First-principles data

- CuIrBa2 in R3m, rhombohedral: optB88-vdW N(E) within ~0.2 eV of EF 0.483 states/eV per atom
- rock-salt burnt lime, at 12 GPa: r2SCAN+D4 εs 11.4 [measured: CaO (NaCl type, Fm-3m) at ambient pressure: static permittivity 11.8]
- HfAsP in P4/nmm, tetragonal: DFT-LDA mean atomic volume 16.6 Å3/atom
- Ni4Ti in I4/m, tetragonal: optPBE-vdW calculated electronic band gap 0.00 eV
- PtNbTa2 in Fm-3m, cubic: r2SCAN meta-GGA formation enthalpy -0.30 eV/atom
- TeS2 (tellurium disulfide) in P-3m1, trigonal, -1.5% biaxial strain in the (0001) plane: LDA (VWN) calculated electronic band gap 0.34 eV
- AlZnAgS3 in Cm, monoclinic: PET-OMAD-S (machine-learned potential) (remark: without LO-TO splitting) highest optical phonon frequency at Γ 468 1/cm
- KLiBeTe2 in P3m1: r2SCAN meta-GGA calculated electronic band gap 2.05 eV